* B2 CoAl (space group Pm-3m): PBE average DOS within approximately ±0.2 eV of the Fermi level 0.437 states/eV per atom, Fermi-surface average of v_F 2.980 10⁵ m/s, G_Hill 109.5 GPa, aggregate Young's modulus Y (VRH) 273.0 GPa, stiffness matrix element C11 279.6 GPa, stiffness matrix element C12 131.8 GPa [experiment: Young's modulus 294 GPa (B2)]
* MnFePd3Ni3 (space group P4mm): WC average DOS within approximately ±0.2 eV of the Fermi level 0.704 states/eV per atom, spin polarization near E_F -48.34 %, largest local spin magnetic moment μ_spin 3.496 μ_B
* ZnPbF6 (space group P4/mmm): PBE+D3(BJ) (remark: doubtful) average DOS within approximately ±0.2 eV of the Fermi level 0.336 states/eV per atom
* TiMoCN (space group P3m1): PBE average DOS within approximately ±0.2 eV of the Fermi level 0.892 states/eV per atom, Fermi-surface average of v_F 2.582 10⁵ m/s
* rock-salt TiN: optB88-vdW average DOS within approximately ±0.2 eV of the Fermi level 0.434 states/eV per atom, Fermi-surface average of v_F 6.846 10⁵ m/s, G_Hill 190.3 GPa, aggregate Young's modulus Y (VRH) 466.5 GPa, stiffness matrix element C11 597.3 GPa, stiffness matrix element C12 126.2 GPa [experiment: shear modulus 173 GPa (Brillouin scattering), Young's modulus 345 GPa, C11 625 GPa (cubic), C12 165 GPa (cubic)]
* ZnGeN2 (space group P-6m2): PBE+D3(BJ) average DOS within approximately ±0.2 eV of the Fermi level 0.370 states/eV per atom, Fermi-surface average of v_F 3.298 10⁵ m/s
* Nb3MoO6 (space group R3), -0.5% biaxial strain in the (0001) plane: r2SCAN average DOS within approximately ±0.2 eV of the Fermi level 0.641 states/eV per atom, E_strained − E_unstrained 0.639 meV per atom, mean in-plane stress (negative in compression) -1.715 GPa
* HfSc3N4 (space group Pm-3m): RPBE average DOS within approximately ±0.2 eV of the Fermi level 0.151 states/eV per atom